Calculated properties

PET-OMat-S (machine-learned potential) predicts that YSc3Ni4 (space group R-3m, No. 166) has a softest optical mode frequency at q = 0 (negative if unstable) of 91.65 cm⁻¹.
DFT-PBEsol gives V_Ga⁰ (site 1 of 2) in MnRh4NiGa2 (space group P4/mmm, No. 123) (supercell of 32 atoms) a mean density of states in a window of roughly ±0.4 eV centred on EF of 0.927 states/eV per atom, a near-EF spin polarization of 4.09 %, a net μ_spin per cell of 22.93 μ_B and a maximum spin magnetic moment on a single atom of 3.423 μ_B.
DFT-PBEsol gives V_Te⁰ (next to 1 Hf and 2 Ti) in a sheet of Hf2TiSe2Te4 (supercell of 27 atoms) a mean density of states in a window of roughly ±0.4 eV centred on EF of 0.431 states/eV per atom.
DFT-r2SCAN gives the (100) TaMo surface (space group P4/nmm, No. 129) (t_film = 9.6 Å) an average nearest-neighbour interatomic distance of 2.652 Å, a film thickness t from the outermost nuclear positions of 7.905 Å and a minimum nearest-neighbour distance of 2.537 Å.
DFT (LDA) predicts that Cd substituting for Ga in B2 CoGa (space group Pm-3m) (1 in 16) (remark: doubtful: it includes the strain energy of another functional's geometry) has a substitution energy E_sub of 1.57 eV.
vdW-DF3-opt1 predicts that Ga_Sn in MgTl2SnS4 (space group I-42m, No. 121) (1 of 4 replaced) has a substitution energy E_sub of -0.02 eV.
TM predicts that Zr_Y in LaYOs4 (space group F-43m, No. 216) (1 of 4 replaced) (remark: doubtful: it includes the strain energy of another functional's geometry) has a substitution energy E_sub of -0.02 eV.
DFT-r2SCAN predicts that a thin (100)-oriented layer of Sr2RhCuO6 (around 10 Å in thickness) has a calculated bandgap energy of 0.00 eV.
DD-r2SCANH gives a neutral O vacancy in Cs2TaOCl5 (space group I4mm) (36-atom cell) (remark: doubtful) a net μ_spin per cell of 2 μ_B.
SevenNet-0 (machine-learned potential) gives B substituting for C in antiperovskite Co3SnC (space group Pm-3m) (1 in 7) a substitution energy E_sub of -0.89 eV.
DFT-r2SCAN predicts that Mn2Fe2Ni2Pd (space group Imm2, No. 44) (remark: doubtful) has a maximum zone-centre phonon frequency ω_max of the modelled cell of 303.0 cm⁻¹ and a mixing energy relative to Mn2Fe2Pd3 and Mn2Fe2Ni3 in the Imm2 structure of 10.33 meV atom⁻¹.
DFT-PBEsol gives the (11-20) BaTiSe3 surface (space group P3m1, No. 156) (t_film = 9.0 Å) an average nearest-neighbour interatomic distance of 2.568 Å, a film thickness t from the outermost nuclear positions of 8.355 Å and a minimum nearest-neighbour distance of 2.339 Å.
DFT-HSE06 predicts that the (110) surface of CaZn2Al2 (space group P4/nmm) (4.1 Å film) has a calculated bandgap energy of 0.00 eV.
mBEEF gives Cu_Te⁰ in Cu2ZnSiSe3Te (space group Cm, No. 8) (supercell of 32 atoms) (remark: doubtful) a net μ_spin per cell of 0.333 μ_B and a maximum spin magnetic moment on a single atom of 0.052 μ_B.
PET-OMat-S (machine-learned potential) gives Mo6C2AsP (space group Amm2, No. 38) (remark: doubtful: the cell and its end members may not have kept one structure) a mixing energy relative to Mo3CAs and Mo3CP in the Cmcm structure of 8.445 meV atom⁻¹.
DFT-PBEsol gives the (100) surface of FeCoPt (space group I4mm) (6.7 Å film) a net magnetization of 1.68 μ_B/atom.